Compound  Space group  System  Functional  Remark  Result  experimental value
Cu4SiGeO8  I-4m2  -  DFT (PBEsol)  -  near-Fermi-level density of states (DOS, window half-width ≈ 0.4 eV) 0.511 states/eV per atom; mixing enthalpy with respect to I41/amd Cu2SiO4 and I41/amd Cu2GeO4 10.35 meV/atom  -
rock-salt strontium monoselenide  Fm-3m  -  PBE0@PBE  -  calculated smallest valence-to-conduction band gap at the same k-point 4.510 eV  smallest direct gap = 4.47 eV (NaCl type, single crystal, 2 K, direct gap at X point)
calcite LuBO3  R-3c  -  DFT (PBEsol)  -  lattice constant a 4.921 Å; lattice parameter c 16.08 Å  a = 4.913, c = 16.214 Å (calcite type)
germanium monophosphide (GeP)  C2/m  -  PBE+D3(BJ)  -  average layer spacing d_avg 5.955 Å  -
TiSi  -  (010) film, about 8 Å thick, with Zr for the outermost Ti  DFT (PBEsol)  -  average nearest-neighbour interatomic distance 2.629 Å; thickness d from the bottommost to the topmost atom 6.887 Å; nearest-neighbour separation between a substitutional atom and the host film 2.647 Å  -
CoNi2(0001)  P-3m1  d_slab = 12.0 Å  DFT (PBEsol)  -  near-Fermi-level density of states (DOS, window half-width ≈ 0.2 eV) 1.274 states/eV per atom; spin polarization ratio near the Fermi energy -74.26 %; largest on-site spin moment 1.753 μ_B  -
η2-AlCu  C2/m  Zn substituting for Cu (site 2 of 3), 6.67% Zn  DFT (PBEsol)  -  near-Fermi-level density of states (DOS, window half-width ≈ 0.4 eV) 0.219 states/eV per atom  -
Co3Pd  Imm2  -  DFT (PBE)  -  magnetization M 1.39 Bohr magnetons per atom  -
zinc-blende AlAs  F-43m  (110) surface, 12.2 Å film  HSE06@PBE  -  calculated smallest valence-to-conduction band gap at the same k-point 2.276 eV  bulk AlAs (F-43m): smallest direct gap = 3.1 eV
KAlMo2O8  P-3m1  (10-10) surface, 9.7 Å film  DFT (PBEsol)  -  ionization energy 6.35 eV  -
magnesium germanium nitride (MgGeN2)  P3m1  -  DFT (PBEsol)  -  cell volume per atom 12.0 A^3/atom  -
LiCuCl2(11-20)  P3m1  d_slab = 7.8 Å  PBEsol+D3(BJ)  doubtful: it includes the strain energy of another functional's geometry  surface energy γ 0.40 J m-2  -
delafossite copper indium oxide(11-20)  R-3m  d_slab = 8.4 Å  LDA+U  -  electron affinity (EA) 4.82 eV  -
BaLi2GeS4  I-42m  (100) surface, 6.7 Å film  r2SCAN+D3(BJ)  doubtful: it includes the strain energy of another functional's geometry  surface energy γ 0.59 J m-2  -
bismuth oxytelluride (Bi2O2Te)  I4/mmm  (101) facet, d_slab = 3.8 Å  DFT (PBE)  -  electron affinity (EA) 3.58 eV  -
Be2BiI(11-20)  P3m1  d_slab = 8.2 Å  HSE06+D3(BJ)  doubtful: the cells may differ in a second way, such as a distortion that only some of them made, so their differences needn't come from the stated change  calculated smallest valence-to-conduction band gap at the same k-point 1.001 eV  -
Ba2TaSnO6  Fm-3m  -  DFT (PBE)  doubtful: the cell and its end members may not have kept one structure  mixing enthalpy with respect to Pm-3m BaSnO3 and Pm-3m BaTaO3 -65.18 meV/atom  -
BaMgGe(100)  P4/nmm  d_slab = 4.6 Å  DFT (PBEsol)  -  ionization energy 2.06 eV  -
SnCdTe2(11-20)  R-3m  d_slab = 8.7 Å  DFT (PBEsol)  -  surface energy γ 0.32 J m-2  -
Ga3PAsSb  Imm2  -  MACE-MPA-0 (machine-learned potential)  -  cell volume per atom 24.6 A^3/atom  -
tetragonal strontium magnesium tungstate(100)  -  d_slab = 11.1 Å  MACE-MPA-0 (machine-learned potential)  -  surface energy γ 1.25 J m-2  -
bcc quicksilver(001)  -  d_slab = 5.7 Å  r2SCAN+D3(BJ)  -  electron affinity (EA) 3.90 eV  -
Rh2CoNi2Al5  C2/m  -  DFT (PBEsol)  -  E_form -0.80 eV per atom  -
WMo2VSO7  Cm  -  PBE+D3(BJ)  -  calculated electronic band gap 0.00 eV  -
TiCuAl4  Amm2  -  EAM (force field)  -  lowest q = 0 optical phonon frequency ν_opt (minus sign if imaginary) 133.4 cm-1  -
BaPbSn2O6  I-42m  -  DFT (PBE)  -  crystallographic density D_x 7.904 g cm⁻³; average nearest-neighbour interatomic distance 2.216 Å; lattice constant a 5.826 Å; lattice parameter c 8.391 Å; mean Sn–neighbor distance (6 nearest neighbors) 2.092 Å  -
CuZnS2  P-4m2  -  DFT (PBE)  -  elastic constant C33 95.79 GPa; elastic constant C44 33.85 GPa  -
ordered CdS0.5Se0.5(100)  Pmn21  d_slab = 8.3 Å  HSE06@PBE  -  ionization energy 6.52 eV  -
rhombohedral trinickel disulphide(10-11)  -  d_slab = 12.2 Å  DFT (r2SCAN)  -  near-Fermi-level density of states (DOS, window half-width ≈ 0.2 eV) 0.521 states/eV per atom  -
Pb2ZrSnO6  Fm-3m  -  DFT (PBE)  -  average high-frequency dielectric constant 6.461; directionally averaged long-wavelength refractive index 2.542; optical anisotropy Δn (n_e − n_o) 0.000  -
CoFe(100)  Cmmm  d_slab = 5.6 Å  WC  -  workfunction 3.58 eV  -
lithium bromide (LiBr)  -  film, in (001) orientation,, ≈14 Å thick, Li → Na substitution at the outermost Li sites  DFT (PBE)  -  ionization energy 5.96 eV  -